| Formula | Symmetry | System | Method | Density of states N(E) averaged over approximately E_F ± 0.4 eV [states/eV per atom] |
|---|---|---|---|---|
| AgAu2Nb | Cm, no. 8 | - | DFT-r2SCAN | 0.569 |
| NPdTi2 | P6_3/mmc, no. 194 | neutral Pd_i center, 32-site supercell | DFT-r2SCAN | 0.688 |